First-principles data

| compound | symmetry | case | functional | formation energy [eV] |
|---|---|---|---|---|
| Ag4Cu | C2/m | neutral N interstitial, 30-atom cell, Cu-rich | r2SCAN | 2.30 |